Calculations on the ledge along [001] on the (110)-oriented surface of copper (Cu) in Fm-3m (no reconstruction, monolayer-high) with LDA on rescaled PBEsol geometries (remark: the same calculation in r2SCAN+rVV10 missed its lab check; not converged with the slab's thickness or the k-mesh; sensitive to numerical error, as the lowest step costs so little) yield a ratio of this step's formation energy per unit length to that of the step along [1-10] of 13.69.